Computed values

We ran r2SCAN on Zr₄HfC₄P (I4/mmm) and found that its formation energy from the elements is -1.05 eV atom⁻¹.